First-principles data

compound & symmetry & system & functional & remark & result \\
\hline
gas-phase abstraction MoH2Cp2 + F → MoHCp2 + HF & - & - & transition-state theory with Eckart tunneling on r2SCAN-D4//ωB97X-D3(BJ) & not checked against measurements; in ωB97M-V at 300 °C it's limited by collisions, so only an upper bound; overstated, as the saddle lies below the reactants & log₁₀ of the second-order rate constant (cm³ molecule⁻¹ s⁻¹) in the infinite-pressure limit at 100 °C -9.3; log₁₀ of the second-order rate constant (cm³ molecule⁻¹ s⁻¹) in the infinite-pressure limit at 200 °C -9.2; log₁₀ of the second-order rate constant (cm³ molecule⁻¹ s⁻¹) in the infinite-pressure limit at 300 °C -9.2; log₁₀ of the second-order rate constant (cm³ molecule⁻¹ s⁻¹) in the infinite-pressure limit at 400 °C -9.1 \\
TiTaN$_{2}$ & I4$_{1}$/amd & V_Ti–H complex, H with 1 N in its coordination shell, host N pushed out of the lattice sites & r2SCAN meta-GGA & the real crystal is probably full of vacancies, unlike this ideal one & smallest ħω of the three localized H modes in a rigid host lattice 130 meV; intermediate ħω of the three localized H modes in a rigid host lattice 141 meV; highest vibrational mode energy ħω of H (host atoms fixed) 403 meV \\
ordered Hf$_{0.5}$Zr$_{0.5}$O$_{2}$ & Pc & La-for-Hf substitution next to a Si-for-Hf substitution, polar orthorhombic phase, Hf and Zr in alternate (001) planes, charge 0, spin 1/2, about C1 symmetry, nucleus: La with 8 O at 2.32 to 2.91 Å, part of the defect, 4.56 Å from the atom with the most spin & r2SCAN on HSE06 geometries & a lower, rearranged state exists & site spin magnetisation (Voronoi-cell integration) 0.007 electrons \\
non-crystalline In–Ga–Zn oxide with [In]:[Ga]:[Zn] = 2:1:3 & - & Zn atom (bonded to 4 O; 3.98 Å from the defect) at interstitial H (charge -1; as a hydroxyl; nearest metals Zn at 2.4 Å, Zn at 2.5 Å, Ga at 2.5 Å, In at 2.8 Å and Ga at 3.0 Å) & r2SCAN meta-GGA & such values missed their lab check; a learned potential made the glass; metals trap two of the electrons, and in HSE06 such forms are almost never as stable as charge +1; includes a lasting rearrangement of the glass & C_Q (e²qQ/h) of ⁶⁷Zn 29.8 MHz; electric field gradient asymmetry parameter 0.74 \\